DFT results

1. tetragonal CsK₂TeH [P4/mmm]: PBEsol (remark: doubtful: the cell and its end members may not have kept one structure) E_mix (ref. K₃TeH and Cs₃TeH, both Pm3̄m) 35.34 meV atom⁻¹